Crystal	Symmetry	Method	Remark	Result	measured
Ni2CoMnB4	Pmm2	DFT (r2SCAN)	-	site magnetic moment (max.) 2.15 Bohr magnetons; net magnetization 0.43 T; magnitude of the spin polarisation P at the Fermi energy 9 %; min(E_non-FM) − EFM 5 meV per magnetic atom	-
CrMgY2O6	P2_1/c	DFT-PBE	-	site magnetic moment (max.) 1.66 Bohr magnetons; net magnetization 0.21 T; magnitude of the spin polarisation P at the Fermi energy 100 %; min(E_non-FM) − EFM 29 meV per magnetic atom	-
IrGaO4	I4_1md	DFT (r2SCAN)	-	site magnetic moment (max.) 0.52 Bohr magnetons; net magnetization 0.00 T; magnitude of the spin polarisation P at the Fermi energy 0.0 %; min(E_non-FM) − EFM -19 meV per magnetic atom	-
Mo7Fe4N12	P1	DFT (r2SCAN)	the magnetic order is undecided	site magnetic moment (max.) 3.34 Bohr magnetons; net magnetization 0.50 T; magnitude of the spin polarisation P at the Fermi energy 7 %; min(E_non-FM) − EFM -2.4 meV per magnetic atom	-
Sc2Cm4O9	C2/m	DFT (r2SCAN)	-	site magnetic moment (max.) 6.33 Bohr magnetons; net magnetization 0.00 T; min(E_non-FM) − EFM -24 meV per magnetic atom	-
HfCoBi2O6	P2_1/c	r2SCAN+U	-	site magnetic moment (max.) 2.64 Bohr magnetons; net magnetization 0.00 T; min(E_non-FM) − EFM -1 meV per magnetic atom	-
BaCrTeO6	Cc	r2SCAN+U	-	site magnetic moment (max.) 1.69 Bohr magnetons; net magnetization 0.00 T; min(E_non-FM) − EFM -2 meV per magnetic atom	-
Fe2CuKO4	P2_1	DFT (r2SCAN)	-	site magnetic moment (max.) 3.45 Bohr magnetons; net magnetization 0.00 T; min(E_non-FM) − EFM -463 meV per magnetic atom	-
MnHgS2	I-42d	r2SCAN+rVV10	-	site magnetic moment (max.) 4.09 Bohr magnetons; net magnetization 0.00 T; min(E_non-FM) − EFM -109 meV per magnetic atom	-
CoMnV2B4	Pmm2	DFT (r2SCAN)	-	site magnetic moment (max.) 2.50 Bohr magnetons; net magnetization 0.00 T; magnitude of the spin polarisation P at the Fermi energy 0.0 %; min(E_non-FM) − EFM -5 meV per magnetic atom	-
Pb3AgZr5	P6_3/mcm	DFT (r2SCAN)	-	site magnetic moment (max.) 0.04 Bohr magnetons; net magnetization 0.02 T; magnitude of the spin polarisation P at the Fermi energy 0.0 %; min(E_non-FM) − EFM 0.0 meV per magnetic atom	-
iron orthotantalate	P-42_1m	r2SCAN+rVV10	-	site magnetic moment (max.) 3.86 Bohr magnetons; net magnetization 0.00 T; min(E_non-FM) − EFM -153 meV per magnetic atom	FeTaO4 (P42/mnm): ordered moment = 2.96 μB (for Fe, 77 K)
NiBa2F6	I4/mmm	r2SCAN+U	-	site magnetic moment (max.) 1.72 Bohr magnetons; net magnetization 0.00 T; min(E_non-FM) − EFM -49 meV per magnetic atom	ordered moment = 1.9 μB (tetragonal, for Ni, 4.2 K)
PdMgK2F6	P4/mmm	DFT (r2SCAN)	-	site magnetic moment (max.) 1.24 Bohr magnetons; net magnetization 0.00 T; min(E_non-FM) − EFM -311 meV per magnetic atom	-
Fe2CsO4	I-4	DFT (r2SCAN)	-	site magnetic moment (max.) 3.45 Bohr magnetons; net magnetization 0.09 T; min(E_non-FM) − EFM -291 meV per magnetic atom	-
MnLa2LiO6	Fm-3m	r2SCAN+U	the magnetic order is undecided	site magnetic moment (max.) 2.50 Bohr magnetons; net magnetization 0.21 T; magnitude of the spin polarisation P at the Fermi energy 99 %; min(E_non-FM) − EFM 1 meV per magnetic atom	-
CrMnSe2	P-3m1	DFT-PBE	-	site magnetic moment (max.) 3.97 Bohr magnetons; net magnetization 0.16 T; magnitude of the spin polarisation P at the Fermi energy 99 %; min(E_non-FM) − EFM -71 meV per magnetic atom	-
AgMn2LiAs2	P4_222	hybrid DFT (HSE06)	-	site magnetic moment (max.) 4.37 Bohr magnetons; net magnetization 0.00 T	-
TcTlCl4	C2/m	DFT (r2SCAN)	-	site magnetic moment (max.) 1.47 Bohr magnetons; net magnetization 0.00 T; min(E_non-FM) − EFM -2 meV per magnetic atom	-
CrLi2Cl4	C2/m	r2SCAN+rVV10	-	site magnetic moment (max.) 3.41 Bohr magnetons; net magnetization 0.00 T; min(E_non-FM) − EFM -13 meV per magnetic atom	-
Mn3InO4	P-43m	DFT (r2SCAN)	-	site magnetic moment (max.) 3.97 Bohr magnetons; net magnetization 0.00 T; magnitude of the spin polarisation P at the Fermi energy 0.0 %; min(E_non-FM) − EFM -173 meV per magnetic atom	-
CeNaCs2F6	R-3m	r2SCAN+U	the magnetic order is undecided	site magnetic moment (max.) 0.93 Bohr magnetons; net magnetization 0.06 T; min(E_non-FM) − EFM 0.0 meV per magnetic atom	-
TiVMn3	P4/nmm	DFT-PBE	-	site magnetic moment (max.) 0.54 Bohr magnetons; net magnetization 0.08 T; magnitude of the spin polarisation P at the Fermi energy 18 %; min(E_non-FM) − EFM 2 meV per magnetic atom	-
Ti3S2Br6	P-3m1	r2SCAN+rVV10	the magnetic order is undecided	site magnetic moment (max.) 0.55 Bohr magnetons; net magnetization 0.09 T; magnitude of the spin polarisation P at the Fermi energy 100 %; min(E_non-FM) − EFM 0.0 meV per magnetic atom	-